Computed values

[DFT (PBEsol)] one Ru atom adsorbed on the Rh(111) slab with an applied equibiaxial tensile strain of 1.5% (remark: functionals disagree on its spin): minimum adatom–Rh distance at the TS of the lowest-barrier hop = 2.32 Å, adatom z coordinate at the saddle point of the easiest hop, with the clean surface's topmost atom at z = 0 = 1.76 Å, Bader charge at the saddle point of the lowest-barrier hop = 0.19 e, absolute value of the Hirshfeld-projected spin moment on the adatom, easiest-hop TS = 1.71 μB